Simulation summary

Crystal	Space group	System	Theory	Work function [eV]
Fe2IrPd	No. 166	(10-11) face	r2SCAN meta-GGA	4.72